Simulation summary

According to HISS, a Se vacancy with added F near the interface of amorphous Al2O3 on monolayer WSe2 (within 1L WSe2, 1.6 Å away from interface no. 1) (remark: one site in one model; includes a wider rearrangement of the stack; not checked against measurements) has a binding energy (positive if bound) relative to a free F atom (charge 0 before and after) of 4.18 eV, a binding energy (positive if bound) relative to a free F atom (charge -1 before and after) of 5.42 eV, a binding energy (positive if bound) relative to a free F atom (charge -2 before and after) of 6.02 eV, a binding energy (positive if bound) relative to a free F atom (Fermi level at the VBM of monolayer WSe2) of 4.89 eV and a binding energy (positive if bound) relative to a free F atom (Fermi level at mid-gap of monolayer WSe2) of 5.17 eV. At the B3LYP-D4/C-PCM level, the first transition state in the aqueous cleavage of the Si-O bond of Si(OH)2F-OH by H3PO4 with H3O⁺ (3 further explicit waters, etchant at 1 mol/L, its parts already together, associative path; at this point: Si-O forms) shows a Si-O distance (bond to the leaving group) of 1.645 Å, a magnitude of the imaginary frequency of 145 cm-1, a Si-O distance (forming bond) of 2.254 Å and an angle between the forming bond and the bond to the leaving group of 81 degrees. According to LDA on r²SCAN+rVV10 geometries, a metal-ferroelectric-metal stack of (001)-oriented Pca2_1 Hf0.5Zr0.5O2 and Si-terminated CoSi2(001) at zero bias (8 cation planes thick, ordered alloy, fluorite-type CoSi2 strained to fit the film, abrupt single-domain model, polarization counted from cubic fluorite, with 1 O added for each outermost cation at its top interface, polarized away from the top interface) (remark: not checked against measurements; the electrode is strained by up to 5.1%; includes any change in the interface's reconstruction) has an energy change from the stoichiometric interface (relative to O2 at 0 K, uncorrected) of -4.64 eV per O added. At the G0W0@ωB97X-D3(BJ)//ωB97X-D3(BJ) level, gaseous CdO (name: cadmium monoxide) (remark: not checked against measurements; spin-contaminated) shows a binding energy of occupied level 8 (counted from the highest, with levels of like energy grouped) of 18.7 eV, a binding energy of occupied level 9 (counted from the highest, with levels of like energy grouped) of 26.4 eV and a binding energy of occupied level 10 (counted from the highest, with levels of like energy grouped) of 28.0 eV. According to PBEsol on r²SCAN geometries, vacancy-assisted gold migration in Mo3Al (Pm-3n, no. 223) (on the Mo sublattice, in a pair with one Mo vacancy) (remark: the same calculation in r2SCAN missed its lab check; an upper bound) has an activation energy of diffusion at a fixed vacancy concentration of 2.25 eV. According to rev-vdW-DF2, Hf(NH3)Br2 on the mixed hafnium/nitrogen-terminated HfN (100) surface has a net Bader charge on the adsorbate of -0.30 e, a work function change on adsorption (one adsorbate per 1.03 nm²) of -0.44 eV and a highest harmonic wavenumber of the adsorbate of 3451 cm-1. At the HSE06 level, carbon at the oxygen position complexed with carbon at the oxygen position in ordered Hf0.5Zr0.5O2 (Pc, no. 7) (polar orthorhombic phase, Hf and Zr in alternate (001) planes, charge -1, spin 1/2, on the O site with 2 Hf and 2 Zr at a mean 2.19 Å and the O site with 2 Hf and 2 Zr at a mean 2.19 Å, about C1 symmetry, nucleus: C with 1 C at 1.46 Å, 2 Zr at 2.19 to 2.21 Å and 2 Hf at 2.33 to 2.56 Å, part of the defect and with the most spin) (remark: this charge is never the stable one) shows a principal ¹³C hyperfine value (smallest in size) of -9.48 MHz, a principal ¹³C hyperfine value (middle in size) of -9.93 MHz, a principal ¹³C hyperfine value (largest in size) of 99.1 MHz and a core-polarization part of the isotropic ¹³C hyperfine coupling of -41.2 MHz. According to rev-vdW-DF2, interstitial N in the Rh(100) subsurface (N coverage 5.2 atoms/nm² (3 per cell), most weakly bound atom at its most stable site 2.15–4.3 Å below the surface, the rest staying adsorbed) (remark: this method missed its lab check on pure metals) has an energy relative to N on the surface of 2.08 eV. At the HSE06 level, interstitial sodium complexed with carbon at the oxygen position in α-quartz silica (P3221, no. 154) (charge 0, spin 1/2, about C1 symmetry, nucleus: O with 2 Si at 1.60 Å, 2.79 Å from the atom with the most spin) shows a net p spin on the atom (in its PAW sphere) of 0.014 electrons. At the r2SCAN level, Cl_Cu at the (112)[1-10] symmetric tilt grain boundary in θ-CuAl2 (Cu substitutional site, 1.6 Å off the boundary plane, 1 solute/0.83 nm²) (remark: not checked against measurements; the solute relaxes over 1 Å off that site) shows a segregation energy from its most stable form, off the lattice sites beside an empty Cu site, in bulk CuAl2 (negative if bound) of -1.02 eV. According to ωB97M-V/C-PCM//B3LYP-D4, Zn-O bond cleavage in Zn(OH)(H2O)2-OSn(OH)3 (a cluster model for In, Ga, Zn or Sn oxides such as IGZO or ITO) by aqueous HF (3 additional explicit H₂O, etchant at 1 mol L⁻¹, path starting with binding of the new group at the metal center) (remark: this method missed its lab check; the change with temperature is unreliable; the metal has fewer neighbors than in many solids, so may react far more easily than its film; the metal may hold too few waters; ωB97M-V's barriers on metals are below measured ones; forms with a further bridge, which can be much lower, were left out) has a log10 of the Eyring rate per bond in s⁻¹ (80 °C, 1 mol/L of etchant) of 7.1. According to LAK on r²SCAN geometries, substitutionally Sb-doped Zn2SnO4 (P4122) (25% of Sn sites, 3.1×10²¹ cm⁻³) (periodic dopants in charge state q = 0, undoped lattice parameters from r2SCAN, w/o SOC) (remark: the same calculation in HSE06 missed its lab check) has a Fermi level above the valence band edge of 3.807 eV, a rise of the absorption edge of 1.542 eV, an optical effective mass of the electrons of 0.616 m_e and a unscreened plasma energy of 2.63 eV.